compound, symmetry, system, method, remark, result
α-AlF3, R-3c, As on Al's site, DFT-r2SCAN, -, "unpaired electrons (charge +2) 0.0; unpaired electrons (charge 0) 0.0; unpaired electrons (charge -1) 1; unpaired electrons (charge -2) 0.0; unpaired electrons (charge -3) 1; local moment on the As atom (charge -1, in its PAW sphere) 0.48 μB"
monoclinic HZO (HfZrO4), P21, "substitutional F impurity at the O site, ordered alloy, 2a site coordinated by 2 Zr, 1 Hf and 1 O at an average distance of 2.21 Å", DFT-r2SCAN, -, unpaired electrons (charge +1) 0.0; unpaired electrons (charge 0) 1; unpaired electrons (charge -1) 0.0
tetragonal zirconium oxide, -, Mg in an interstitial position, DFT-r2SCAN, a lower state may be missing, unpaired electrons (charge +2) 0.0; unpaired electrons (charge +1) 1
hexagonal boron nitride, -, substitutional Na impurity at the B site, r2SCAN+rVV10, the spin is unsure, "unpaired electrons (charge 0) 2; unpaired electrons (charge -1) 1; unpaired electrons (charge -2) 0.0; local moment on the Na atom (charge 0, in its PAW sphere) 0.00 μB; local moment on the Na atom (charge -1, in its PAW sphere) 0.00 μB"
monoclinic Al7ScN8, Cm, "substitutional Ni impurity at the Sc site, atomically ordered alloy", DFT-r2SCAN, -, "unpaired electrons (charge +2) 1; unpaired electrons (charge +1) 2; unpaired electrons (charge 0) 3; unpaired electrons (charge -1) 2; unpaired electrons (charge -2) 1; local moment on the Ni atom (charge +2, in its PAW sphere) 0.66 μB"